Calculated properties

Ti8AlGa5 (No. 12) by vdW-DF2 (remark: doubtful: it includes the strain energy of another functional's geometry) → Ti4Al3–Ti4Ga3 mixing energy (P6/mmm endmembers as reference) -4.768 meV atom⁻¹